Calculated properties

Within r2SCAN+rVV10, SrAgBi (P63/mmc) is found to have a net magnetic moment of 0.0 μB/atom. SmNi₂Zn₉ (I4₁/amd) was studied in DFT-r2SCAN (remark: 4f moments left out), where its net magnetic moment equals 0.0 μB/atom. InTi₈Nb₈Sb₇O₄₈ (P1) was studied in r2SCANh, where its net magnetic moment equals 0.0 μB/atom. TiMoB₂ (Amm2) was studied in DFT-r2SCAN, where its net magnetic moment equals 0.0 μB/atom. Within PBE0, Ba₁₅CdO₄F₂₄ (Cm) is found to have a net magnetic moment of 0.0 μB/atom. Within DFT-r2SCAN, BaPaO3 (Pm-3m) is found to have a net magnetic moment of 0.0 μB/atom. Li₂₄FeNb₇O₃₂ (R3m) was studied in DFT-r2SCAN (remark: the magnetic order is undecided), where its net magnetic moment equals 0.0 μB/atom. PrGd₇Ga₈O₂₄ (Cm) was studied in DFT-r2SCAN (remark: 4f moments left out; the magnetic order is undecided), where its net magnetic moment equals 0.2 μB/atom. K₄HfS₄ (P4₂/nmc) was studied in r2SCAN+rVV10, where its net magnetic moment equals 0.0 μB/atom. Within r2SCAN+rVV10, CsNd2Ag3Te5 (Cmcm) (remark: 4f moments left out) is found to have a net magnetic moment of 0.0 μB/atom. CaBiO₃ (R3) was studied in DFT-r2SCAN, where its net magnetic moment equals 0.0 μB/atom. Within r2SCAN+rVV10, Ag12HgS6 (R-3) is found to have a net magnetic moment of 0.0 μB/atom. Within r2SCAN+rVV10, Y₇Cu₃Te₁₂ (P1) is found to have a net magnetic moment of 0.0 μB/atom. Within DFT-r2SCAN, CaMg₆Hf(BO₃)₆ (R3̄) is found to have a net magnetic moment of 0.0 μB/atom. Bi₃SbTe₆ (R3̄m) was studied in r2SCAN+rVV10, where its net magnetic moment equals 0.0 μB/atom. Within r2SCAN+rVV10, Sr₃PbF₈ (I4/mmm) is found to have a net magnetic moment of 0.0 μB/atom.